Q: What does DFT (r2SCAN) give for Si at the Ir Σ3 (111)[1-10] symmetric tilt GB (fcc) (substitutional at an Ir site 2.2 Å from the GB plane, one solute per 0.77 nm²) (remark: this method missed its lab check)?
A: The dopant or impurity segregation energy, bulk Ir substitutional site as zero (negative if trapped) is -0.13 eV.

Task: estimate the DFT (r2SCAN) result for O at the coincidence boundary between Ir (111) and TiN (001) (one impurity atom per 1.02 nm², near-coincidence match of 16:11 surface cells, in-plane rotation 4.3°, misfit accommodated by straining TiN 3.6% and 0.3%) (remark: not checked against measurements; an idealized interface, with no sites tried inside the TiN).
Answer: E_seg,min (from a bulk Ir substitutional site, negative if bound) -2.58 eV

Task: estimate the DFT-PBEsol result for O solute at the CSL-matched Ir(111)‖Ti(0001) interface (solute coverage 1 atom per 1.02 nm², 16:13 coincidence cell, 13.9° rotation, Ti strained 2.7% and 2.7%) (remark: not checked against measurements; an idealized interface, with no sites tried inside the Ti; the interface's composition is only metastable; a lower structure may exist; a lower, rearranged form isn't counted).
Answer: E_seg,min (from a bulk Ir substitutional site, negative if bound) -6.82 eV

Q: What does RPBE give for S at the coincidence interface of Ir(111) with Ta-terminated WC-type TaN(0001) (one solute atom per 1.02 nm², matched at 16:13 surface cells, rotated by 13.9°, TaN strained by 2.7% and 2.7%) (remark: not checked against measurements; an idealized interface, with no sites tried inside the TaN)?
A: The E_seg,min (from a bulk Ir substitutional site, negative if bound) is -0.97 eV.

Task: estimate the DFT (r2SCAN) result for O segregant at the Al-terminated Ir(111)/α-Al2O3(0001) coincidence interface (lowest-energy interstitial site, 1 solute per 0.77 nm², 3:1 surface-cell coincidence, twist 30°, Al2O3 strain -1.1% and -1.1%) (remark: not checked against measurements; an idealized interface, with no sites tried inside the Al2O3; the cell's two interfaces act on each other across the thin layer).
Answer: dopant or impurity segregation energy, bulk Ir substitutional site as zero (negative if trapped) -1.75 eV

Q: What does DFT-PBEsol give for Mn at the coincidence interface of Ir(111) with β-Si3N4(0001) (one solute atom per 1.60 nm², matched at 25:3 surface cells, rotated by 30°, Si3N4 strained by 3.2% and 3.2%) (remark: not checked against measurements; an idealized interface, with no sites tried inside the Si3N4)?
A: The E_seg,min (from a bulk Ir substitutional site, negative if bound) is -0.18 eV.

Task: estimate the DFT-PBEsol result for Cl at the coincidence-lattice interface between Ir(111) and Si-terminated 3C-SiC(111) (one impurity atom per 0.77 nm², near-coincidence match of 4:3 surface cells, in-plane rotation 30°, misfit accommodated by straining SiC 1.9% and 1.9%) (remark: not checked against measurements; an idealized interface, with no sites tried inside the SiC).
Answer: E_seg,min (from a bulk Ir substitutional site, negative if bound) -1.74 eV

Task: estimate the DFT-PBEsol result for S at the coherent interface of Ir(111) with Ru(0001) (one solute atom per 0.77 nm², matched at 1:1 surface cells, rotated by 0°, Ru strained by 0.5% and 0.5%) (remark: not checked against measurements; an idealized interface, with no sites tried inside the Ru).
Answer: E_seg,min (from a bulk Ir substitutional site, negative if bound) -0.25 eV

Task: estimate the rev-vdW-DF2 result for Th at the coincidence interface of Ir(111) with two sheets of graphene (one solute atom per 0.83 nm², matched at 13:16 surface cells, rotated by 13.9°, graphene strained by -0.5% and -0.5%) (remark: not checked against measurements; an idealized interface, with no sites tried inside the graphene).
Answer: E_seg,min (from a bulk Ir substitutional site, negative if bound) -4.53 eV